Calculated properties

When a neutral O vacancy (V_O) (site 1 of 5) in lanthanum metaphosphate [C2221, no. 20] (26-atom supercell, elemental reference states) is calculated with GGA-PBEsol, the formation energy is 4.06 eV.
We ran GGA-PBEsol on a neutral Cl-on-N antisite in Cu4BN2Cl [P4/mmm] (32-atom cell, from the pure elements) and found that its formation energy is 2.08 eV.